Calculated properties

Formula	Symmetry	System	Functional	Remark	Result
reaction Rh(EtCp)(CO)2* → Rh(cyclo[C(CHCH3)CHCHCHCH])(CO)2* + H* on Rh(111) precovered with 10.2 O per nm²	-	1.57 nm² surface supercell	rev-vdW-DF2	this method missed its lab check on clean surfaces' barriers; the barrier may be far too high, as the path may not begin at the reactant's lowest pose	Ea from the adsorbed reactant 1.47 eV; energy of the activated complex relative to the reactant in the gas phase -0.96 eV; transition-state energy relative to that on the clean surface, both referenced to the gas phase 1.88 eV
MoP	P-6m2	Au diffusion via vacancies, Mo-substitutional, in a pair with V_Mo, rich limits at Δμi = 0 or zero vacancy formation energy, whichever is reached first, without other compounds	optB86b-vdW on r2SCAN geometries	the same calculation in r2SCAN missed its lab check; a structure wasn't relaxed in its final electronic state; a saddle isn't fully relaxed; diffusion in real samples may be far faster	diffusion activation energy at the equilibrium vacancy concentration under Mo-rich conditions 5.82 eV; diffusion activation energy at the equilibrium vacancy concentration under P-rich conditions 4.45 eV
clean In0.5Ga0.5As(110) surface	-	O atom (bonded to Ru, and to 2 In of the surface) of intact adsorbed RuO4, adsorption density 0.69 nm⁻²	HSE06 ΔSCF on r2SCAN+rVV10 geometries	its lab check passed, but had no case like this; the alloy is an ordered stand-in; a bond of the surface opens; less sure, as electrons probably drifted into a level that the hole pulls down	O 1s binding energy (referenced to the vacuum level of the adsorbate-free surface, calibrated to one measured line) 534.73 eV
monoclinic HfO2	-	Sc_Hf-Cu_i associate, charge -1, spin 1/2, about C1 symmetry, nucleus: O with 4 Hf at 2.09 to 2.30 Å and 1 Cu at 2.27 Å, 2.27 Å from the atom with the most spin	DFT-HSE06	this charge is never the stable one	l = 1 component of the spin population in the atom's PAW sphere 0.046 electrons